Relaxed structures from a DFT study of these cases:
- an O vacancy with added H near the interface of amorphous HfO2 on amorphous Al2O3
- an O vacancy near the interface of amorphous HfO2 on amorphous Al2O3

They can include metastable forms and reference structures, such as a clean host or a free molecule. Learned potentials proposed many of the starting structures, and made any amorphous part.

A periodic cell (Al52HHf40O157, charge +1), relaxed in r2SCAN:
250
Lattice="11 0 0 0 11 0 0 0 23.3476" pbc="T T T"
O 0.777 4.507 0.15
Hf 0.076 6.547 0.225
Hf 1.203 9.488 0.339
Hf 4.716 2.304 0.444
O 2.434 0.156 0.547
O 9.695 3.069 0.513
O 3.776 5.458 0.519
O 7.151 7.258 0.631
Hf 8.19 1.839 0.805
Hf 4.54 9.985 0.956
O 1.773 7.588 1.146
Hf 8.105 8.941 1.085
O 10.095 8.235 1.161
O 4.441 7.831 1.301
O 8.624 10.981 1.473
O 7.505 4.974 1.583
O 1.008 1.93 1.684
Hf 5.377 5.829 1.833
O 6.343 9.828 1.79
O 4.425 1.174 2.018
O 5.09 3.773 1.951
O 10.213 5.653 2.021
Hf 0.093 3.765 2.146
O 0.946 9.807 2.376
O 7.085 1.768 2.623
O 3.497 9.945 2.658
Hf 2.365 0.713 2.76
O 1.672 4.393 3.034
Hf 2.923 8.011 3.041
Hf 10.707 8.274 3.161
O 8.462 9.02 3.173
Hf 8.452 5.261 3.316
O 3.942 6.301 3.324
Hf 7.404 10.89 3.356
O 9.562 3.484 3.54
O 6.626 6.467 3.502
Hf 5.281 2.643 3.657
O 1.24 7.121 3.678
O 3.471 1.837 4.138
O 9.439 6.944 4.217
O 7.101 3.985 4.345
O 1.243 0.864 4.432
O 8.97 0.565 4.495
O 4.492 4.241 4.591
Hf 2.57 5.209 4.584
Hf 7.473 7.939 4.74
O 6.395 9.767 4.752
O 3.201 8.529 4.947
O 10.79 9.138 4.977
Hf 8.391 2.517 5.05
O 6.447 1.583 5.152
Hf 10.764 0.096 5.472
O 1.879 3.553 5.575
Hf 5.695 5.576 5.592
O 7.736 6.064 5.797
O 5.746 7.6 5.844
O 1.28 6.084 6.05
Hf 4.619 9.289 6.01
O 4.15 0.261 6.073
Hf 2.616 1.661 6.087
O 10.287 2.099 6.205
O 10.011 5.099 6.19
Hf 10.447 7.182 6.153
O 8.604 8.578 6.262
O 3.788 5.871 6.454
O 1.417 0.038 6.822
O 4.299 2.796 6.935
O 8.099 3.181 6.923
Hf 0.614 4.147 7.021
Hf 5.646 1.239 7.143
O 0.842 8.211 7.362
O 9.905 10.638 7.421
O 7.734 0.828 7.481
O 6.235 5.015 7.487
Hf 8.344 5.103 7.511
Hf 2.531 6.978 7.636
Hf 7.915 9.847 7.584
O 5.87 10.135 7.687
O 3.663 8.733 7.825
O 1.579 2.456 7.861
O 9.501 6.861 7.972
Hf 9.413 1.809 8.088
O 1.465 5.37 8.406
Hf 0.669 9.986 8.352
O 10.03 3.856 8.483
Hf 4.819 4.03 8.532
O 3.832 0.824 8.675
O 5.957 2.345 8.855
O 4.099 5.94 9.259
O 0.003 0.844 9.393
O 8.393 9.302 9.387
Hf 4.287 9.975 9.402
Hf 2.215 1.692 9.636
O 3.183 3.544 9.681
O 8.128 5.414 9.691
O 2.125 10.379 9.763
O 2.23 7.359 9.927
Hf 9.49 7.442 9.902
O 10.995 8.732 9.935
O 8.856 2.179 10.02
O 5.789 8.494 9.991
Hf 2.198 5.263 10.272
O 5.847 0.018 10.435
O 5.701 4.066 10.549
O 0.82 3.812 10.616
Hf 9.661 4.014 10.564
Hf 4.508 7.176 10.841
Hf 5.624 1.995 10.874
O 10.462 6.046 11.024
Al 6.969 5.112 11.062
Hf 7.219 9.651 11.069
O 3.659 9.006 11.223
Hf 10.203 0.852 11.312
O 3.75 1.605 11.313
Hf 1.552 8.935 11.352
O 8.381 7.903 11.496
O 1.306 1.475 11.651
O 8.27 0.273 11.802
O 6.209 6.486 11.882
O 3.195 5.971 11.965
O 10.186 2.726 12.121
O 8.211 4.413 12.069
O 10.975 10.116 12.098
Al 0.903 3.202 12.301
O 6.479 2.072 12.716
Al 2.766 1.229 12.784
Al 10.714 6.288 12.796
O 1.094 7.473 12.776
Al 7.469 7.319 12.95
O 6.791 9.08 12.979
O 0.644 4.809 13.15
O 2.145 10.415 13.182
Al 8.142 1.339 13.347
O 2.236 2.922 13.488
O 9.021 6.352 13.576
Al 2.701 6.643 13.562
O 4.244 0.595 13.703
O 9.884 0.763 13.678
Al 0.341 10.62 13.845
O 3.659 8.139 13.864
Al 8.176 4.512 13.959
H 6.562 4.583 14.143
Al 5.644 1.504 14.189
Al 3.634 9.922 14.176
O 8.667 2.822 14.307
O 4.352 5.762 14.377
O 7.053 0.445 14.535
Al 1.602 4.234 14.723
O 6.753 7.23 14.677
Al 6.85 9.675 14.654
Al 10.267 2.109 14.946
Al 4.932 7.386 14.933
O 0.911 1.11 14.952
O 1.882 6.056 15.04
O 10.865 9.59 15.203
O 5.215 9.446 15.3
O 5.195 2.667 15.436
O 0.007 3.721 15.444
Al 4.678 4.407 15.419
O 8.258 9.105 15.562
O 8.452 5.142 15.815
Al 8.242 7.203 15.812
O 3.017 10.444 15.756
O 2.95 3.974 16.009
Al 1.989 0.731 16.224
O 10.009 7.016 16.212
O 9.643 1.163 16.313
Al 9.3 10.357 16.346
Al 10.295 5.137 16.473
Al 0.079 8.393 16.497
O 4.278 7.237 16.604
Al 2.384 6.27 16.831
O 5.679 4.842 16.909
Al 4.361 10.171 16.961
Al 5.467 2.301 17.21
Al 7.463 4.648 17.227
O 1.636 7.912 17.194
O 7.203 2.812 17.323
O 0.842 5.449 17.32
O 5.242 0.625 17.422
O 7.333 7.112 17.392
Al 8.471 1.61 17.526
O 2.482 1.681 17.541
O 10.373 9.687 17.613
O 7.958 10.927 17.551
Al 5.604 7.543 17.747
Al 2.597 3.521 17.758
O 9.743 4.37 17.999
O 5.46 9.243 18.026
O 2.854 10.145 18.15
O 3.203 5.331 18.226
O 4.393 3.155 18.448
Al 4.926 4.984 18.576
Al 2.087 8.68 18.709
Al 6.791 10.242 18.663
O 1.254 3.532 18.948
Al 0.224 4.994 19.001
O 7.621 5.08 18.961
O 9.1 2.025 19.084
Al 2.709 0.533 19.25
O 5.441 6.604 19.191
Al 7.953 6.959 19.225
Al 10.693 10.387 19.224
O 0.863 0.674 19.449
Al 8.853 3.831 19.527
O 9.663 6.949 19.503
O 7.59 8.855 19.466
O 0.669 9.011 19.71
O 3.075 7.924 19.912
O 1.065 6.261 19.961
O 6.701 0.429 20.066
Al 0.998 2.322 20.198
O 2.758 1.971 20.279
O 5.363 4.454 20.311
Al 3.975 3.203 20.405
O 9.46 10.793 20.383
Al 8.261 1.286 20.513
O 10.312 4.154 20.536
Al 10.957 7.562 20.453
O 3.811 10.633 20.488
Al 2.677 6.279 20.702
O 7.853 3.061 20.829
Al 5.75 6.114 21.026
O 7.303 6.973 21.017
O 2.976 4.513 21.123
Al 4.001 8.874 21.127
Al 5.298 0.309 21.249
Al 7.268 8.721 21.194
O 5.092 2.245 21.407
O 5.679 9.38 21.549
Al 6.412 3.496 21.647
O 4.335 6.979 21.698
O 0.513 2.388 21.92
Al 9.552 10.639 22.133
O 0.066 8.082 22.17
O 8.481 1.023 22.297
Al 10.401 3.854 22.348
O 6.407 5.104 22.436
O 1.958 6.346 22.391
O 8.403 9.314 22.428
O 9.47 5.526 22.711
O 3.122 8.975 22.757
Al 2.524 4.571 22.894
O 0.088 10.945 22.895
O 5.171 0.408 23.028
O 2.85 2.803 23.233
Al 1.378 1.55 23.295
O 6.646 2.729 23.296
Al 7.808 5.737 23.324
Al 3.317 7.159 23.335

A periodic cell (Al52HHf40O157, charge +2, net moment 1 μB), relaxed in r2SCAN:
250
Lattice="11 0 0 0 11 0 0 0 23.3476" pbc="T T T"
Al 3.338 7.116 0.038
O 0.763 4.481 0.154
Hf 0.077 6.522 0.223
Hf 4.695 2.252 0.442
Hf 1.202 9.459 0.36
O 9.669 3.063 0.512
O 2.424 0.133 0.56
O 3.78 5.404 0.558
O 7.151 7.242 0.619
Hf 8.176 1.815 0.803
Hf 4.537 9.96 0.983
Hf 8.121 8.907 1.089
O 1.766 7.568 1.205
O 10.113 8.212 1.153
O 4.446 7.748 1.386
O 8.607 10.957 1.482
O 7.492 4.961 1.586
O 0.969 1.899 1.676
Hf 5.419 5.767 1.833
O 6.341 9.772 1.79
O 4.438 1.094 2.024
O 5.065 3.72 2.024
O 10.219 5.653 2.043
Hf 0.063 3.736 2.129
O 0.899 9.811 2.383
O 7.069 1.724 2.638
Hf 2.307 0.65 2.739
O 3.46 9.873 2.674
O 1.656 4.362 3.012
Hf 2.998 7.916 3.079
Hf 10.753 8.18 3.14
O 8.478 8.984 3.17
Hf 8.44 5.249 3.343
Hf 7.407 10.837 3.337
O 9.527 3.465 3.536
O 4.022 6.164 3.453
O 6.634 6.465 3.485
Hf 5.269 2.52 3.643
O 1.302 7.032 3.704
O 3.412 1.797 4.092
O 9.462 6.928 4.22
O 7.029 3.957 4.327
O 1.199 0.832 4.426
O 8.941 0.517 4.496
Hf 2.488 5.163 4.577
O 4.419 4.101 4.739
Hf 7.495 7.917 4.734
O 6.385 9.722 4.737
Hf 8.371 2.482 5.031
O 3.24 8.419 4.987
O 10.827 9.07 4.961
O 6.43 1.544 5.16
Hf 10.723 0.036 5.464
O 1.797 3.527 5.548
Hf 5.72 5.561 5.588
O 7.76 5.996 5.716
O 5.761 7.558 5.866
O 4.123 0.242 6.024
Hf 2.536 1.605 6.023
Hf 4.637 9.282 6.013
O 1.36 6.092 6.097
O 10.241 2.036 6.17
O 10.071 5.135 6.189
Hf 10.501 7.212 6.171
O 8.61 8.566 6.254
O 4.276 2.858 6.749
O 3.862 5.688 6.68
O 1.383 0.015 6.805
O 8.11 3.194 6.881
Hf 5.631 1.221 7.128
Hf 0.648 4.189 7.069
O 0.876 8.214 7.401
O 9.886 10.612 7.413
O 7.705 0.832 7.5
O 6.307 5.061 7.491
Hf 8.395 5.107 7.493
Hf 7.912 9.841 7.576
O 5.863 10.138 7.647
Hf 2.582 6.982 7.706
O 1.582 2.462 7.818
O 3.683 8.746 7.847
O 9.517 6.89 7.959
Hf 9.402 1.806 8.065
O 10.036 3.859 8.449
Hf 4.74 4.21 8.424
Hf 0.665 9.992 8.38
O 1.454 5.418 8.469
O 3.815 0.865 8.558
O 5.841 2.459 8.723
O 4.066 6.028 9.294
O 10.964 0.855 9.365
O 8.374 9.295 9.376
Hf 4.276 10.028 9.407
Hf 2.201 1.735 9.607
O 3.191 3.599 9.652
O 8.172 5.459 9.673
O 2.136 10.422 9.751
Hf 9.502 7.456 9.904
O 8.804 2.226 9.976
O 2.226 7.39 10.01
O 5.758 8.546 9.997
O 10.995 8.768 9.968
O 5.877 0.093 10.333
Hf 2.167 5.288 10.346
O 5.71 4.154 10.448
O 0.822 3.761 10.54
Hf 9.653 4.013 10.536
Hf 5.595 2.081 10.762
Hf 4.489 7.235 10.889
Al 6.981 5.168 11.019
O 10.53 6.05 10.978
Hf 7.199 9.679 11.054
O 3.739 1.587 11.206
Hf 10.186 0.831 11.303
O 3.656 9.072 11.252
Hf 1.55 8.961 11.425
O 8.397 7.94 11.495
O 1.292 1.448 11.583
O 8.242 0.303 11.751
O 6.227 6.524 11.883
O 8.205 4.439 12.037
O 3.242 5.974 12.011
O 10.174 2.721 12.084
O 10.96 10.137 12.131
Al 0.898 3.167 12.23
O 6.433 2.138 12.617
Al 2.767 1.22 12.697
Al 10.763 6.279 12.756
O 1.122 7.463 12.824
Al 7.485 7.365 12.955
O 6.792 9.114 12.976
O 0.683 4.786 13.059
O 2.123 10.449 13.184
Al 8.094 1.391 13.28
O 2.263 2.906 13.354
O 9.072 6.328 13.508
O 4.235 0.646 13.629
Al 2.779 6.597 13.634
O 9.812 0.787 13.651
Al 8.34 4.588 13.916
Al 0.323 10.702 13.889
H 6.658 4.671 14.018
O 3.561 8.191 13.963
Al 5.606 1.588 14.118
Al 3.577 10.016 14.243
O 8.597 2.863 14.251
O 4.459 5.876 14.419
O 7.005 0.525 14.465
Al 6.827 9.774 14.637
Al 1.554 4.069 14.679
O 6.777 7.255 14.692
O 0.852 1.21 14.885
Al 10.195 2.14 14.903
Al 4.928 7.553 15.001
Al 5.444 4.656 15.135
O 2.007 5.813 15.067
O 10.808 9.645 15.204
O 5.272 2.872 15.304
O 10.845 3.818 15.308
O 5.185 9.496 15.267
O 8.205 9.188 15.58
O 8.423 5.21 15.764
O 3.033 10.766 15.76
Al 8.211 7.305 15.874
Al 2.187 1.319 16.042
O 2.424 3.174 15.986
O 9.991 7.08 16.172
O 9.61 1.211 16.291
Al 9.317 10.404 16.341
Al 10.247 5.182 16.41
Al 0.068 8.454 16.492
O 4.346 7.344 16.662
Al 2.276 6.243 16.816
O 5.869 4.895 16.879
Al 4.347 10.306 16.975
Al 5.51 2.428 17.097
O 1.638 7.914 17.144
O 5.269 0.761 17.175
O 7.25 2.848 17.33
Al 7.664 4.651 17.318
O 0.724 5.495 17.338
O 7.377 7.176 17.475
Al 8.494 1.639 17.554
O 10.346 9.686 17.623
O 8.014 10.955 17.609
O 2.483 1.529 17.749
Al 2.554 3.369 17.781
Al 5.633 7.636 17.813
O 9.578 4.368 17.908
O 3.204 5.176 17.903
O 5.549 9.363 18.017
O 2.988 10.057 18.204
O 4.425 3.161 18.395
Al 4.92 4.982 18.453
Al 2.139 8.645 18.686
Al 6.916 10.213 18.723
O 1.177 3.535 18.942
Al 0.162 5.037 19.02
O 9.113 2.046 19.125
O 7.622 5.113 19.064
O 5.347 6.589 19.179
Al 10.703 10.364 19.227
Al 2.695 0.49 19.252
Al 8.023 6.948 19.271
O 9.749 6.848 19.497
O 7.671 8.826 19.531
O 0.866 0.618 19.558
Al 8.82 3.827 19.583
O 0.69 8.973 19.663
O 1.134 6.231 19.969
O 3.07 7.903 19.961
O 6.712 0.415 20.09
Al 1.014 2.295 20.192
O 2.769 1.98 20.281
O 5.372 4.428 20.272
Al 3.998 3.197 20.382
Al 0.024 7.54 20.444
O 9.458 10.775 20.387
Al 8.271 1.272 20.533
O 10.275 4.211 20.534
O 3.786 10.623 20.559
Al 2.703 6.287 20.787
O 7.86 3.04 20.892
Al 5.738 6.08 20.989
O 7.297 6.945 21.029
O 3.003 4.51 21.137
Al 7.27 8.686 21.242
Al 3.996 8.87 21.159
Al 5.295 0.291 21.257
O 5.083 2.231 21.432
O 5.685 9.356 21.561
Al 6.393 3.481 21.659
O 4.342 6.948 21.737
O 0.485 2.392 21.907
Al 9.566 10.618 22.13
O 0.105 8.062 22.165
O 8.481 0.99 22.317
Al 10.383 3.846 22.336
O 6.382 5.085 22.442
O 1.965 6.321 22.449
O 8.431 9.285 22.444
O 9.465 5.519 22.726
O 3.155 8.934 22.826
Al 2.524 4.53 22.909
O 0.1 10.931 22.899
O 5.169 0.376 23.044
O 2.83 2.764 23.248
Al 1.341 1.515 23.279
O 6.618 2.717 23.33
Al 7.796 5.721 23.31

A periodic cell (Al52HHf40O157, charge +3), relaxed in r2SCAN:
250
Lattice="11 0 0 0 11 0 0 0 23.3476" pbc="T T T"
Al 3.33 7.149 0.031
O 0.774 4.5 0.153
Hf 0.076 6.539 0.233
Hf 4.708 2.276 0.439
Hf 1.211 9.476 0.356
O 9.687 3.071 0.517
O 3.782 5.441 0.543
O 2.438 0.144 0.572
O 7.142 7.258 0.616
Hf 8.189 1.828 0.817
Hf 4.536 9.987 0.997
Hf 8.107 8.93 1.1
O 1.773 7.58 1.178
O 10.104 8.231 1.159
O 4.438 7.816 1.354
O 8.616 10.97 1.495
O 7.495 4.975 1.579
O 0.992 1.915 1.681
Hf 5.392 5.814 1.838
O 6.342 9.811 1.807
O 4.436 1.142 2.024
O 5.089 3.751 1.967
O 10.213 5.652 2.032
Hf 0.076 3.745 2.133
O 0.945 9.796 2.393
O 7.094 1.759 2.652
O 3.495 9.928 2.714
Hf 2.344 0.689 2.756
O 1.671 4.372 3.017
Hf 2.937 7.989 3.075
Hf 10.711 8.238 3.156
O 8.464 9.002 3.183
Hf 8.449 5.256 3.315
O 3.959 6.266 3.364
Hf 7.397 10.868 3.364
O 9.545 3.474 3.533
O 6.629 6.457 3.502
Hf 5.285 2.61 3.652
O 1.248 7.078 3.689
O 3.46 1.823 4.129
O 9.437 6.934 4.221
O 7.071 3.977 4.347
O 1.23 0.849 4.435
O 8.954 0.539 4.512
O 4.467 4.215 4.604
Hf 2.54 5.181 4.558
Hf 7.474 7.922 4.743
O 6.385 9.736 4.764
Hf 8.38 2.501 5.033
O 3.196 8.431 5.011
O 10.802 9.108 4.977
O 6.431 1.565 5.164
Hf 10.746 0.072 5.47
O 1.841 3.537 5.549
Hf 5.715 5.543 5.603
O 7.746 6.035 5.783
O 5.73 7.552 5.851
Hf 4.624 9.269 6.02
O 4.127 0.239 6.051
Hf 2.583 1.64 6.054
O 1.33 6.088 6.065
O 10.278 2.078 6.191
O 10.039 5.121 6.178
Hf 10.464 7.203 6.159
O 8.603 8.566 6.264
O 3.841 5.686 6.646
O 1.402 0.035 6.827
O 4.268 2.806 6.86
O 8.107 3.18 6.899
Hf 0.621 4.157 7.022
Hf 5.623 1.233 7.145
O 0.843 8.212 7.383
O 9.892 10.631 7.42
O 7.701 0.829 7.522
O 6.281 5.031 7.52
Hf 8.373 5.097 7.511
Hf 7.91 9.842 7.583
Hf 2.539 6.966 7.65
O 5.855 10.12 7.673
O 1.599 2.462 7.835
O 3.668 8.715 7.849
O 9.511 6.87 7.968
Hf 9.401 1.802 8.066
Hf 4.707 4.151 8.422
O 1.464 5.367 8.426
Hf 0.675 9.99 8.365
O 10.031 3.854 8.457
O 3.846 0.826 8.628
O 5.87 2.443 8.782
O 4 6.05 9.298
O 0 0.852 9.372
O 8.388 9.289 9.383
Hf 4.29 9.967 9.407
Hf 2.203 1.711 9.629
O 3.181 3.587 9.695
O 8.175 5.443 9.695
O 2.14 10.383 9.775
O 2.034 7.377 9.934
Hf 9.49 7.437 9.903
O 8.845 2.195 9.997
O 5.802 8.508 10.011
O 10.979 8.768 9.978
Hf 2.122 5.287 10.322
O 5.855 0.056 10.396
O 0.812 3.742 10.545
Hf 9.669 3.998 10.536
O 5.683 4.163 10.48
Hf 5.575 2.055 10.786
Hf 4.603 7.143 10.901
Al 7.003 5.116 11.04
O 10.544 6.037 10.976
Hf 7.222 9.676 11.068
O 3.723 1.571 11.234
O 3.642 8.92 11.199
Hf 10.19 0.841 11.3
Hf 1.535 8.953 11.415
O 8.417 7.932 11.512
O 1.288 1.441 11.605
O 8.249 0.3 11.766
O 6.28 6.482 11.918
O 3.213 6.021 11.976
O 10.184 2.718 12.109
O 8.228 4.406 12.053
O 10.96 10.13 12.128
Al 0.905 3.164 12.24
O 6.435 2.133 12.63
Al 2.759 1.217 12.72
Al 10.764 6.272 12.755
O 1.114 7.463 12.836
Al 7.518 7.359 12.976
O 6.797 9.098 12.987
O 0.698 4.789 13.061
O 2.131 10.433 13.174
Al 8.098 1.384 13.291
O 2.272 2.911 13.364
O 9.082 6.315 13.517
Al 2.752 6.623 13.616
O 4.226 0.648 13.66
O 9.812 0.774 13.664
Al 8.354 4.574 13.922
Al 0.323 10.694 13.884
H 6.671 4.671 14.018
O 3.559 8.196 13.973
Al 5.607 1.586 14.128
O 8.6 2.851 14.271
Al 3.571 10.011 14.254
O 4.461 5.878 14.396
O 7.004 0.521 14.477
Al 6.83 9.771 14.642
Al 1.565 4.077 14.677
O 6.783 7.247 14.706
O 0.867 1.208 14.87
Al 10.204 2.136 14.902
Al 4.93 7.55 14.994
Al 5.45 4.662 15.12
O 2.018 5.822 15.065
O 10.814 9.646 15.207
O 5.275 2.881 15.301
O 10.852 3.822 15.309
O 5.187 9.497 15.277
O 8.213 9.186 15.58
O 8.434 5.205 15.769
O 3.02 10.751 15.773
Al 8.216 7.313 15.883
Al 2.192 1.32 16.034
O 2.425 3.175 15.99
O 9.996 7.082 16.177
O 9.634 1.213 16.302
Al 9.324 10.409 16.334
Al 10.253 5.191 16.402
Al 0.071 8.459 16.496
O 4.35 7.342 16.659
Al 2.297 6.261 16.806
O 5.872 4.894 16.873
Al 4.358 10.297 16.968
Al 5.514 2.448 17.09
O 1.643 7.923 17.144
O 5.233 0.783 17.157
O 7.257 2.847 17.331
Al 7.659 4.643 17.303
O 0.732 5.509 17.334
O 7.387 7.183 17.482
Al 8.505 1.639 17.554
O 10.343 9.69 17.626
O 8.003 10.963 17.589
O 2.492 1.533 17.749
Al 2.566 3.386 17.779
Al 5.642 7.644 17.809
O 9.591 4.378 17.915
O 3.209 5.186 17.893
O 5.568 9.373 18.017
O 3.002 10.063 18.21
O 4.424 3.17 18.387
Al 4.92 4.993 18.447
Al 2.141 8.649 18.688
Al 6.942 10.21 18.733
O 1.181 3.554 18.93
Al 0.166 5.075 19.031
O 7.657 5.115 19.05
O 9.135 2.043 19.121
O 5.36 6.593 19.17
Al 10.707 10.375 19.227
Al 2.702 0.502 19.26
Al 8.049 6.968 19.268
O 0.872 0.638 19.54
O 9.78 6.826 19.486
O 7.717 8.835 19.531
Al 8.847 3.817 19.588
O 0.696 8.985 19.664
O 3.093 7.92 19.946
O 1.161 6.258 19.954
O 6.731 0.426 20.08
Al 1.005 2.317 20.194
O 5.4 4.437 20.249
O 2.768 2.008 20.267
Al 4.016 3.21 20.378
O 9.474 10.785 20.395
Al 8.289 1.276 20.54
O 10.301 4.212 20.534
Al 0.038 7.55 20.453
O 3.791 10.653 20.548
Al 2.725 6.309 20.784
O 7.876 3.045 20.881
Al 5.748 6.09 20.99
O 7.309 6.954 21.008
O 3.032 4.532 21.123
Al 7.285 8.694 21.241
Al 4.005 8.884 21.155
Al 5.316 0.305 21.254
O 5.1 2.239 21.413
O 5.697 9.375 21.514
Al 6.414 3.484 21.658
O 4.353 6.969 21.726
O 0.497 2.403 21.91
Al 9.573 10.626 22.143
O 0.095 8.077 22.165
O 8.494 1.002 22.321
Al 10.395 3.86 22.349
O 6.397 5.093 22.423
O 1.966 6.336 22.429
O 8.428 9.3 22.451
O 9.468 5.529 22.72
O 3.143 8.961 22.796
Al 2.534 4.553 22.904
O 0.11 10.948 22.904
O 5.176 0.384 23.036
O 2.842 2.785 23.232
Al 1.359 1.532 23.287
O 6.638 2.717 23.316
Al 7.797 5.733 23.314
